DFT results

At the r²SCAN level, WFePd$_{6}$ [P4/mmm] shows a V/N of 15 A^3/atom.
At the r²SCAN level, La2Ni4P3 [I-4m2] shows a number of electrons in occupied 5d states per La atom of 2.4, a lanthanum 5d band centre (filled states only, Fermi level at zero) of -3.25 eV, a number of electrons in occupied 4f states per La atom of 0.2, a lanthanum 4f band centre (filled states only, Fermi level at zero) of -2.13 eV, a number of electrons in occupied 3d states per Ni atom of 8.9 and a nickel 3d band centre (filled states only, Fermi level at zero) of -1.99 eV.